Calculated properties

orthorhombic CuGe2MnSr (F222), ordered F222 structure; DFT-LDA (remark: not the ground state); DOS near E_F (about ±0.4 eV): 0.601 states/eV per atom; degree of spin polarisation around E_F: -5.49 %; maximum site-projected spin moment: 2.795 μB
cubic GaHf4Se8 (F-43m); HSE12; DOS near E_F (about ±0.4 eV): 0.312 states/eV per atom
trigonal Fe4MoTa (P-3m1), +2.4% biaxial strain in (0001), no Poisson relaxation; GGA-PBEsol (remark: doubtful); DOS near E_F (about ±0.4 eV): 1.262 states/eV per atom; degree of spin polarisation around E_F: -5.42 %; maximum site-projected spin moment: 1.530 μB; energy relative to the unstrained structure: 20.42 meV per atom; mean biaxial stress (tension positive): 11.20 GPa
CrPt5 (Pm), -1.2% uniaxial strain along [010]; GGA-PBEsol; DOS near E_F (about ±0.4 eV): 1.286 states/eV per atom; maximum site-projected spin moment: 2.408 μB; energy relative to the unstrained structure: 1.868 meV per atom; applied uniaxial stress (σ > 0 for tension): -3.355 GPa
monoclinic Co2MnTi8W (C2/m), [100], [010] shear strain component = +1.5%; r²SCAN; DOS near E_F (about ±0.4 eV): 1.202 states/eV per atom; energy relative to the unstrained structure: 0.910 meV per atom; σ_shear: 1.329 GPa
monoclinic MoN5Zr5 (C2/m), at the lattice parameters of HfZr5N5; r²SCAN; DOS near E_F (about ±0.4 eV): 0.504 states/eV per atom
monoclinic Ag3Au3In2 (C2), +3% isotropic strain within the (001) plane; WC; DOS near E_F (about ±0.4 eV): 0.309 states/eV per atom
orthorhombic As5Sb3Sc10Te2 (Amm2); r2SCAN-L; DOS near E_F (about ±0.4 eV): 0.286 states/eV per atom
tetragonal CoIn3 (P4_2/mnm), -1.6% isotropic strain within the (100) plane; GGA-PBEsol; DOS near E_F (about ±0.4 eV): 0.411 states/eV per atom; energy relative to the unstrained structure: 5.441 meV per atom; mean biaxial stress (tension positive): -2.761 GPa
monoclinic C3MoTaTi (C2/m); DFT-LDA; DOS near E_F (about ±0.4 eV): 0.399 states/eV per atom
orthorhombic Ba2CoCuN2 (Pmmm); AM05; DOS near E_F (about ±0.4 eV): 0.687 states/eV per atom; maximum site-projected spin moment: 0.887 μB
orthorhombic Cu2La2O5 (Pbam), +1.6% isotropic strain within the (100) plane; TASK; DOS near E_F (about ±0.4 eV): 0.232 states/eV per atom
hexagonal AsC2Ti3 (P6_3/mmc); rev-vdW-DF2; DOS near E_F (about ±0.4 eV): 0.443 states/eV per atom
paramontroseite VO2 (Pnma), -1% uniaxial strain along [001]; BEEF-vdW; DOS near E_F (about ±0.4 eV): 0.509 states/eV per atom; degree of spin polarisation around E_F: 95.45 %; maximum site-projected spin moment: 1.050 μB
tetragonal IrLiSnZr (P4_2/mmc); r²SCAN; DOS near E_F (about ±0.4 eV): 0.399 states/eV per atom; ΔE vs. F-43m order: 305.8 meV per atom
monoclinic In7Pt4Rh2Sn (Pm), uniaxial strain ∥ [100]: -1.6%; HSE12; DOS near E_F (about ±0.4 eV): 0.353 states/eV per atom